At the r2SCAN+U level, NiSiO4 [P-1] shows a largest atomic moment of 1.70 μB, a magnetisation of 0.00 T and a lead of parallel spins over the best other order of -28 meV per magnetic atom.

At the r²SCAN level, tetragonal La3B2 [P4/mbm] shows a largest atomic moment of 0.59 μB, a magnetisation of 0.00 T and a size of the spin polarisation at Fermi level of 0.00 %.

According to r²SCAN, hexagonal Sr2MgIn2N4 [P-6m2] has a volume of 16 Å³/atom.

At the r2SCAN+U+rVV10 level, TiTaF7 [Cm] shows a density of 4.78 g/cm³ and an energy above competing phases of 90 meV/atom.

At the r²SCAN level, orthorhombic Sc7Ni3P3S5 [Pmm2] shows a formation energy of -1.7 eV/atom.

At the r²SCAN level, tetragonal SrV4N4 [I4/m] shows a formation energy of -1.2 eV/atom.

According to r²SCAN, hexagonal YIn3O3 [P6/mmm] has a volume of 22 Å³/atom.

At the r2SCAN+rVV10 level, tetragonal FeSc2TaS6 [I41/amd] shows a formation energy of -1.5 eV/atom.

At the r2SCAN+rVV10 level, trigonal Al2GeSb2 [P3m1] shows a formation energy of -0.2 eV/atom.

According to r2SCAN+rVV10, PbTiO4 [Pbca] has a formation energy of -2.2 eV/atom.

According to r2SCAN+rVV10, triclinic GeBPO5 [P-1] has a calculated least direct gap of 3.89 eV.

According to r2SCAN+U, rhombohedral Al3CrO6 [R3] has a density of 4.31 g/cm³.

According to r²SCAN, monoclinic Cu2RuO3 [P21/m] (remark: the magnetic order is undecided) has a net magnetic moment of 0.2 μB/atom.

According to r2SCAN+rVV10, monoclinic Ag3ScZrTe5 [C2/m] has a volume of 28 Å³/atom.

At the r²SCAN level, Sr5VSb4 [R3] shows a density of 4.85 g/cm³, an energy above competing phases of 61 meV/atom and a cohesive energy of 3.45 eV/atom.

According to r2SCAN+DMFT at 600 K with a fixed double counting, paramagnetic, rhombohedral HfNbWFe3 [R3m] (double counting: fixed, bands: r2scan, kelvin: 600) has a paramagnet's gap by DMFT of 0.0 eV, a paramagnet's largest lasting local moment along one axis by DMFT of 0.55 μB and a largest instantaneous local moment along one axis by DMFT of 1.86 μB.